Within PBEsol, the (100) surface of Sc3NiZn2 (Cmmm) (11.6 Å film) is found to have a vacuum work function of 3.64 eV. Within MACE-MPA-0 (machine-learned potential), TiTa5W6 intermetallic (Immm) is found to have a frequency of the lowest Γ-point optical mode (negative values denote imaginary frequencies) of 109.7 cm⁻¹. The point defect V(La) (q = 0) in LaPd4Ag2 intermetallic (I4/mmm) (28-atom simulation cell, with respect to the elemental phases) was studied in r²SCAN+SOC (remark: doubtful: it includes the strain energy of another functional's geometry), where its defect formation enthalpy ΔHf equals 5.21 eV. Within HSE06, Cd3MnS2Se2 (C2/m) is found to have a largest atomic spin magnetic moment of 4.476 Bohr magnetons. Ag2HgSiS4 (I-42m) was studied in LDA, where its formation energy per atom equals -0.42 eV per atom. the Ge3SSeTe (010) surface (Cm) (9.9 Å thin film) was studied in r2SCAN (remark: doubtful: it includes the strain energy of another functional's geometry), where its surface formation energy equals 0.25 J m⁻². Within r²SCAN+rVV10, the platinum tantalum telluride PtTa2Te6 (C2/m) is found to have a density of electronic states g(E) within roughly 0.4 eV on either side of the Fermi level of 0.249 states/eV per atom, a G_Hill of 14.06 GPa, a VRH Young's modulus of 36.90 GPa and a ν (Hill average) of 0.312. the CdHg3Se2Te2 (11-20) surface (R3m) (8.9 Å thin film) was studied in HSE12, where its conduction band minimum below the vacuum level equals 4.10 eV.